Calculated properties

alpha-LiH2N in I-4, at 2 GPa / GGA-PBEsol / low-frequency dielectric constant 6.3
Cu2InScO4 in P-3m1 / GGA-PBE (remark: doubtful) / low-frequency dielectric constant 11.9
Al4PSbAs2 in I-4, (001) plane strained biaxially by +1.6% / GGA-PBEsol (remark: doubtful) / low-frequency dielectric constant 12.2
SrMgH4 in Cmc21, at p = 2 GPa / GGA-PBE / low-frequency dielectric constant 12.6
KO4I in I41/a / GGA-PBE / low-frequency dielectric constant 6.4 [observed: static permittivity = 5.09 (scheelite structure, polycrystal, 298 K)]
rorisite (CaFCl) / GGA-PBEsol / low-frequency dielectric constant 10.7
anatase TiO2 in I41/amd, +3% biaxial strain in the (001) plane, other dimensions held / GGA-PBEsol / low-frequency dielectric constant 612.8 [observed: unstrained TiO2 (anatase, I41/amd): static permittivity = 31 (average over directions)]
CdCl2 in R-3m, (0001) plane strained biaxially by +3% / PBE+D3(BJ) / low-frequency dielectric constant 7.4
B1 NaBr, uniaxially strained by +2% along [001] / PBEsol+D3(BJ) / low-frequency dielectric constant 6.0 [observed: unstrained NaBr (NaCl structure, Fm-3m): static permittivity = 6.3957 (single crystal, 300 K, at 1 kHz)]
hieratite (K2SiF6), uniaxially strained by +1.6% along [001] / GGA-PBE / low-frequency dielectric constant 6.2
Mg2Zn3S4Se in R3m, on the lattice of Cd2Zn3S4Se / GGA-PBEsol / low-frequency dielectric constant 8.9
ScAlN2 in P3m1, +2.4% uniaxial strain along [11-20] / GGA-PBE / low-frequency dielectric constant 12.2
AgCu3O2 in R-3m, at p = 4 GPa / GGA-PBEsol (remark: doubtful) / low-frequency dielectric constant 11.6
Ca2ZnMoO6 in I4/m / GGA-PBEsol / low-frequency dielectric constant 105.3
wurtzite GaP in P63mc, +2.4% uniaxial strain along [11-20], other dimensions held / GGA-PBE (remark: doubtful) / low-frequency dielectric constant 12.8 [observed: unstrained GaP (zincblende, F-43m): static permittivity = 11.1 (300 K)]
ZrPtGe in F-43m / PW91 / low-frequency dielectric constant 21.6
Sc4AlN5 in C2/m / GGA-PBE / low-frequency dielectric constant 53.3
MgO in Fm-3m, +0.75% uniaxial strain along [110] / GGA-PBE / low-frequency dielectric constant 10.9 [observed: unstrained MgO (Fm-3m): static permittivity = 9.8 (at 10 GHz)]
RbI in Fm-3m, at the lattice parameters of RbBr / r2SCAN meta-GGA / low-frequency dielectric constant 4.0 [observed: unstrained RbI (Fm-3m): static permittivity = 4.94 (298 K, at 5 kHz)]
Ba2H3NS6 in P-62m / GGA-PBE (remark: doubtful) / low-frequency dielectric constant 9.4
SnGe2Si3N8 in Pm, at 5 GPa / GGA-PBEsol / low-frequency dielectric constant 10.8
Ba2H3NO6 in P-62m, (0001) plane strained biaxially by +1.2% / GGA-PBEsol / low-frequency dielectric constant 10.6
Lu2O3 in P-3m1 / DFT-LDA / low-frequency dielectric constant 17.2 [observed: Lu2O3 (Ia-3): static permittivity = 12.9 (polycrystal, 298 K)]
3C-GeC, uniaxially strained by +2.4% along [111] / GGA-PBE / low-frequency dielectric constant 11.5